rev-vdW-DF2 gives the reaction Ti(CH3)2(Cp)* → Ti(CH3)(Cp)* + CH3* on N/Ti-terminated TiN(100) a transition-state Ti–C bond length for the bond being broken of 3.67 Å, an imaginary frequency of the transition state (magnitude, rigid slab) of 183 cm⁻¹, a Bader charge on the adsorbate in the transition state (net) of -0.41 e and a change in forward activation energy on including zero-point energy of -0.07 eV.
rev-vdW-DF2 gives the fragmentation of Ti(CH3C(CH2)CH3)Br3 into TiBr3 and CH3C(CH2)CH3 (all adsorbed) on the aluminum-terminated (110) facet of Al3Ti a transition-state Ti–C bond length for the bond being broken of 4.03 Å, an imaginary frequency of the transition state (magnitude, rigid slab) of 41 cm⁻¹, a Bader charge on the adsorbate in the transition state (net) of -2.24 e and a change in forward activation energy on including zero-point energy of -0.03 eV.
rev-vdW-DF2 predicts that the reaction Ti(Cp)* → Ti* + (Cp)* on Si-terminated C54-TiSi2(111) has a transition-state Ti–C bond length for the bond being broken of 2.70 Å, an imaginary frequency of the transition state (magnitude, rigid slab) of 57 cm⁻¹, a Bader charge on the adsorbate in the transition state (net) of 0.50 e and a change in forward activation energy on including zero-point energy of -0.08 eV.
rev-vdW-DF2 gives the reaction Ti(C2H5)(CH3)Cl2* → Ti(CH3)Cl2* + C2H5* on Al-terminated γ-TiAl(110) a transition-state Ti–C bond length for the bond being broken of 3.77 Å, an imaginary frequency of the transition state (magnitude, rigid slab) of 59 cm⁻¹, a Bader charge on the adsorbate in the transition state (net) of -1.92 e and a change in forward activation energy on including zero-point energy of -0.07 eV.